Computed values

crystal & space group & case & theory & result & measured \\
\hline
Ba3BeN2O & P4/mmm & - & PBEsol & orientationally averaged effective hole mass (harmonic average) 0.821 mₑ; G_VRH 19.60 GPa; polycrystalline Young's modulus (Hill) 53.75 GPa; single-crystal elastic constant C11 111.0 GPa; single-crystal elastic constant C12 40.70 GPa & - \\
AlSb & P42/mnm & on the lattice of GaSb & GW (G0W0 from HSE06) & theoretical E_gap 1.56 eV & unstrained AlSb (phase not stated): band gap 1.6 eV (indirect, conduction minimum near X) \\
Hf2RuCu & Fm-3m & - & WC+SOC & density of states within about 0.2 eV of the Fermi energy 0.737 states/eV per atom; mean carrier speed at the Fermi energy 3.543 10⁵ m/s & - \\
CaAgGeSi2 & I4mm & - & PBEsol & c-axis resistivity–mean free path product 58.09 10⁻¹⁶ Ω m² & - \\
Mg3BeN2O & P4/mmm & - & MACE-MPA-0 (machine-learned potential) & E_form -1.39 eV per atom & - \\
LiK2BiI6 & R3 & - & PBEsol & G_VRH 3.90 GPa; polycrystalline Young's modulus (Hill) 10.75 GPa; single-crystal elastic constant C11 23.19 GPa; single-crystal elastic constant C12 14.98 GPa; single-crystal elastic constant C13 10.73 GPa & - \\
B3 beryllium selenide & - & +1% equibiaxial strain in (001), other strain components zero & r2SCAN+rVV10 & theoretical E_gap 3.01 eV & unstrained BeSe (adamantine, F-43m): band gap 4.3 eV (300 K) \\
MoGeSi & P-62m & - & PBEsol+DMFT & largest long-lived d-shell local moment in the paramagnetic state 0.169 Bohr magnetons; maximum instantaneous local moment of a d shell 1.743 Bohr magnetons; effective mass enhancement 1.098 & - \\
Sr3STe2 & I4/mmm & - & PET-MAD-S 1.6 (machine-learned potential) & V/N 34.2 Å^3/atom & - \\
MgTiCu4In2 & P4/mmm & - & PBEsol & bulk modulus 112 GPa & - \\
ScInSb2Se2Te4 & Pm & - & rVV10 & bulk modulus 34 GPa & - \\
orthorhombic beryllium silicon nitride & Pna2_1 & pressurized to 5 GPa & HSE06 & theoretical lowest direct band-gap energy E_dir 6.668 eV & - \\
ZrCu4ZnAl2 & P4/mmm & - & r2SCAN+SOC & V/N 14.0 Å^3/atom & - \\
Ti5Cu & P4/mmm & - & r²SCAN & calculated density 5.151 g/cm^3; average nearest-neighbour interatomic distance 2.778 Å; unit-cell parameter a 2.897 Å; c-axis length 11.63 Å; ⟨dNN⟩ (Ti site, 14-fold coordination) 3.012 Å & - \\
ordered TlCd0.5Zn0.5F3 & P4/mmm & +2.4% isotropic strain within the (001) plane & r²SCAN & unit-cell parameter a 4.403 Å; c-axis length 8.313 Å; calculated density 7.219 g/cm^3; average nearest-neighbour interatomic distance 2.264 Å; distance from fluorine to the closest atom in its first coordination shell 1.914 Å; largest F–ligand distance in the first coordination shell 2.201 Å & - \\
LaPt2Ag3 & P6/mmm & - & SevenNet-l3i5 (machine-learned potential) & V/N 20.6 Å^3/atom & - \\
Li3PTeSe3 & Cm & -0.75% isotropic strain within the (100) plane & BLYP & energy relative to the unstrained structure 0.551 meV per atom; mean in-plane stress (negative in compression) -0.374 GPa & - \\
AgAlGeSeS3 & P1 & - & r²SCAN & V/N 23.0 Å^3/atom & - \\
ZrWNb2 & Fm-3m & using the ZrWMo2 cell parameters & r²SCAN & theoretical E_gap 0.00 eV & - \\
ordered In0.5Ga0.5P0.25As0.75 & P3m1 & pressurized to 2 GPa & HSE06 & relative change in volume ΔV/V0 -2.828 % & - \\
C5P4 & R3c & - & HSE06+BSE & ground-state direct-exciton binding energy 0.991 eV; lowest bright exciton energy 2.798 eV & - \\
thiophosphoryl fluoride & Pmn2_1 & pressurized to 0.5 GPa & PET-MAD-S 1.6+D3(BJ) (machine-learned potential) & frequency of the lowest Γ-point optical mode (negative values denote imaginary frequencies) 48.65 1/cm & - \\
Lu2WO6 & I-42m & - & r²SCAN & CBM effective mass 2.42 mₑ & - \\
Ca2Au2PBi & P3m1 & pressurized to 4 GPa & optB86b-vdW & density of states within about 0.2 eV of the Fermi energy 0.104 states/eV per atom & - \\